Calculated properties

PBE+D3(BJ) gives rhombohedral AgLuH$_{2}$F$_{2}$ [No. 160] (remark: doubtful) an electron effective mass of 0.53 m0.

r²SCAN gives monoclinic Al$_{3}$GaZn$_{6}$O$_{12}$ [No. 8] (+2% biaxial strain in the (001) plane, other dimensions held) an electron effective mass of 0.27 m0.

AM05 predicts that orthorhombic NbBiCa$_{2}$O$_{6}$ [No. 38] (on the lattice of Sr2BiNbO6) has an electron effective mass of 1.11 m0.

PBEsol predicts that monoclinic Sn$_{3}$GeO$_{8}$ [No. 12] (+4.5% biaxial strain in the (010) plane) has an electron effective mass of 0.18 m0.

PBE predicts that anatase titanium dioxide [No. 141] (-1.6% biaxial strain in the (100) plane) has an electron effective mass of 0.59 m0. As measured, unstrained TiO2 (anatase, I41/amd) has an electron mass of 1 m_e (smallest effective mass, slightly oxygen-deficient).

PBEsol predicts that KNbO3 [P4mm] (-1.5% uniaxial strain along [110]) has an electron effective mass of 0.39 m0.

PBE gives CsSrBr3 [Pnma] (+1% biaxial strain in the (001) plane) an electron effective mass of 0.36 m0.

PBEsol predicts that Ba2AlTaO6 [P4/mmm] (-2% biaxial strain in the (100) plane) (remark: doubtful) has an electron effective mass of 0.41 m0.

PBEsol predicts that WMoO6 [Pmma] (remark: doubtful: the gap is so narrow that the bands may be inverted) has an electron effective mass of 0.21 m0.

r²SCAN predicts that orthorhombic GaIn$_{3}$P$_{4}$ [No. 25] has an electron effective mass of 0.09 m0.

PBE+U gives NiSnNb2O8 [C2/m] (+0.5% biaxial strain in the (001) plane) an electron effective mass of 1.71 m0.

rSCAN gives orthorhombic PbZnCd$_{3}$SeTe$_{4}$ [No. 21] (on the lattice of Cd3ZnHgSeTe4) an electron effective mass of 0.20 m0.

PBE gives Ga2SiO5 [Pnnm] (+0.5% biaxial strain in the (010) plane) an electron effective mass of 0.35 m0.

PBE predicts that monoclinic Ga$_{7}$InP$_{5}$As$_{3}$ [No. 8] (+1% uniaxial strain along [010]) has an electron effective mass of 0.05 m0.

PBE+D3(BJ) gives Ba3AlAs3 [Cmce] an electron effective mass of 0.66 m0.

r²SCAN gives LaLuAl2O6 [P4/mmm] (at 5 GPa) an electron effective mass of 0.50 m0.

PBE+SOC gives trigonal Al$_{3}$Ga$_{2}$YN$_{6}$ [No. 156] an electron effective mass of 0.25 m0.

PBEsol gives monoclinic AlIn$_{2}$As$_{3}$ [No. 6] (remark: doubtful: the gap is so narrow that the bands may be inverted) an electron effective mass of 0.02 m0.

PBEsol gives tetragonal Ti$_{2}$SrCaO$_{6}$ [No. 99] (remark: doubtful) an electron effective mass of 0.58 m0.

r²SCAN gives monoclinic AlGa$_{3}$P$_{3}$As [No. 8] (+3% biaxial strain in the (001) plane) (remark: doubtful) an electron effective mass of 0.22 m0.

PBEsol gives hexagonal VInC$_{2}$ [No. 186] an electron effective mass of 0.79 m0.

PBEsol gives zincblende germanium carbide (-0.75% biaxial strain in the (110) plane) an electron effective mass of 0.32 m0.

LDA predicts that RbPbBr3 [Pm-3m] (on the lattice of RbCdBr3) has an electron effective mass of 0.07 m0.

PBEsol gives SiO2 [Ima2] an electron effective mass of 0.60 m0. Experiment gives SiO2 (amorphous) an electron mass of 0.5 m_e (film, tunnelling effective mass, thermally grown thin oxide, Fowler-Nordheim tunnelling).